Q: What does r2SCAN give for Ti2CO (space group P63/mmc)?
A: The atomic volume is 10 Å^3/atom.

Q: What does r2SCAN+rVV10 give for AgHgGaSe3 (space group C2)?
A: The atomic volume is 26 Å^3/atom.

Task: estimate the r2SCAN result for SrPtS (space group Cmc21).
Answer: mass density 7.07 g cm⁻³, formation energy with respect to competing phases 277 meV per atom and crystal binding energy relative to isolated atoms 4.84 eV per atom

Task: estimate the r2SCAN+rVV10 result for KMoON (space group P63mc).
Answer: magnetic moment 0.0 μ_B/atom

Q: What does r2SCAN give for PdInSb (space group I4/mmm)?
A: The magnetic moment is 0.0 μ_B/atom.

Q: What does r2SCAN+rVV10 give for InTe (space group P-3m1)?
A: The mass density is 5.63 g cm⁻³, the formation energy with respect to competing phases is -36 meV per atom and the crystal binding energy relative to isolated atoms is 3.01 eV per atom.
Experiment gives InTe (tetragonal, I4/mcm) a density of 6.29 g/cm³.

Task: estimate the r2SCAN+rVV10 result for LiBI4 (space group I-4).
Answer: formation energy -0.5 eV per atom

Q: What does r2SCAN give for LiYCu2Sb2 (space group P-3m1)?
A: The atomic volume is 20 Å^3/atom.

Task: estimate the Boltzmann equation in PET-OMat, on a structure that the potential relaxed and DFT didn't result for Ba3UO6 (space group R-3) (temperature: 300).
Answer: mean lattice thermal conductivity κ_L at 300 K (BTE, machine learning potential) 3.16 W m⁻¹ K⁻¹, maximum directional lattice thermal conductivity κ_lat at T = 300 K (BTE with MLIP force constants) 3.25 W m⁻¹ K⁻¹, smallest eigenvalue of κ_lat (ML potential, phonon BTE, T = 300 K) 2.99 W m⁻¹ K⁻¹, lattice thermal conductivity anisotropy ratio κ_max/κ_min at 300 K (BTE, machine-learned potential) 1.09, isotopically pure mean κ_L at 300 K (MLIP, BTE) 3.16 W m⁻¹ K⁻¹ and mode-averaged relative phonon linewidth ⟨Γ/ω⟩ (MLFF + BTE, 300 K) 3.1 %

Task: estimate the r2SCAN result for Ti2InB2 (space group P-6m2).
Answer: ρ_ph(300 K) along the best-conducting direction (r2SCAN) 11.05 micro-ohm cm, ρ_max/ρ_min over crystal directions in r2SCAN 2.88, phonon-limited resistivity at 77 K from the Ziman formula (r2SCAN) 1.29 micro-ohm cm, phonon-limited (1/ρ)(dρ/dT) at T = 300 K from r2SCAN 0.42 % per K, r2SCAN Drude scattering time τ at 300 K 25.3 fs and unscreened plasma frequency ω_p from the r²SCAN functional 3.70 eV

Task: estimate the the Bethe-Salpeter equation (on r2SCAN's bands, from G0W0's gap) result for Ca(OH)F (space group P213) (gap: G0W0).
Answer: computed energy of the lowest optically active exciton (with E_g from G0W0) 8.05 eV

Task: estimate the r2SCAN+U, with Ce³⁺ and U = 5 eV result for CeRh4B4 (space group P42/nmc) (U: 5, valence: 3).
Answer: r2SCAN+U energy of the highest occupied 4f state -2.2 eV and position of the lowest unoccupied 4f level (r2SCAN+U) 3.5 eV

Q: What does r2SCAN give for KNa2B3O6 (space group P21/c) (remark: without LO-TO splitting)?
A: The top zone-centre optical mode is 1573 cm⁻¹.

Q: What does a symmetry test for polarity (on r2SCAN's structure) give for GeF2 (space group Pnma)?
A: The intrinsic coercive field is 0.0 MV/cm.

Q: What does r2SCAN+rVV10 give for Nb2CCl2 (space group R-3m)?
A: The atomic volume is 16 Å^3/atom.

Q: What does r2SCAN+rVV10 give for YNi2Ge2 (space group I4/mmm)?
A: The atomic volume is 16 Å^3/atom.

Task: estimate the r2SCAN+D4 result for LiICl4 (space group P4/n) (remark: without LO-TO splitting).
Answer: top zone-centre optical mode 366 cm⁻¹

Task: estimate the HSE06+D3 result for Zn2BeH2F4 (space group C2).
Answer: computed smallest direct gap 6.32 eV and mass density 3.34 g cm⁻³

Q: What does r2SCAN give for Li3In2Pb (space group P-3m1)?
A: The formation energy is -0.3 eV per atom.

Q: What does r2SCAN+rVV10 give for Mg2PdIn2 (space group P4mm)?
A: The computed electronic band gap is 0.0 eV.

Q: What does HSE06+D3 give for LiZrCl4 (space group P2/m)?
A: The atomic volume is 22 Å^3/atom.

Q: What does r2SCAN give for NiAs-type BaO?
A: The formation energy is -2.6 eV per atom.
When BaO (Fm-3m) is measured, the formation enthalpy is -553.5 kJ/mol, or -2.868 eV/atom.

Q: What does r2SCAN+rVV10 give for CsPCl6 (space group R-3m)?
A: The formation energy is -1.2 eV per atom.

Task: estimate the r2SCAN result for NaBrF4 (space group I4/mcm).
Answer: formation energy -1.7 eV per atom